{"compound": "[As(C₂H₄NO₂)(OH)₅]− in water", "system": "octahedral, singlet, ligand bound by 1 amine N; ligand, in any protonation state: glycinate", "method": "B3LYP-D4/C-PCM with no outer waters", "bond length from As to the ligand's amine N [Å]": 2.122, "shortest bond length from As to hydroxide [Å]": 1.822, "longest bond length from As to hydroxide [Å]": 1.850}